rev-vdW-DF2 predicts that a two-dimensional structure of Ge2SbScSe5 (bilayer, 180° twist, Se above subsurface Se) (remark: doubtful) has a binding energy of the two layers of 0.292 J/m².